Computed values

TeSeO4 [Pmm2]
functional: TM
remark: doubtful: it includes the strain energy of another functional's geometry
energy difference ΔE with respect to the Pmmn ordered configuration: 3.909 meV atom⁻¹

RbKC2 [Pmm2]
functional: HSEsol
remark: doubtful: it includes the strain energy of another functional's geometry
energy difference ΔE with respect to the Pmmn ordered configuration: 32.52 meV atom⁻¹

Sc2GeSe [Fmmm]
functional: SOGGA
remark: doubtful: it includes the strain energy of another functional's geometry
energy difference ΔE with respect to the Pmmn ordered configuration: -4.339 meV atom⁻¹

ordered PtGe0.5Sn0.5 [Pmma]
functional: PET-OMat-S (machine-learned potential)
energy difference ΔE with respect to the Pmmn ordered configuration: 39.24 meV atom⁻¹

La2AsSe [C2/c]
functional: r2SCAN+SOC
remark: doubtful: it includes the strain energy of another functional's geometry
energy difference ΔE with respect to the Pmmn ordered configuration: -4.487 meV atom⁻¹